reaction 1/2 [RuCl4]2(g) → Ru(s) + 2 Cl2(g); r2SCAN+rVV10//rev-vdW-DF2 (remark: this method missed its lab check, putting depositions too far uphill); ΔE$_{elec}$ of reaction 2.62 eV; ΔG at 200 °C with each gas at 1 bar 1.67 eV; ΔG at 300 °C with each gas at 1 bar 1.49 eV; ΔG at 400 °C with each gas at 1 bar 1.31 eV
Ga-doped layered hexagonal Al$_{0.67}$Sc$_{0.33}$N (8.33% of cation sites, layers held flat), epitaxially strained to the (0001) plane of the wurtzite phase at +2% biaxial strain, single Al$_{28}$Sc$_{16}$Ga$_4$N$_{48}$ SQS; r2SCAN+rVV10; cell volume divided by the number of cation sites 21.30 Å^3; lattice constant ratio (c/a) 1.330; mean of the two in-plane normal stresses (positive in tension) -13.5 GPa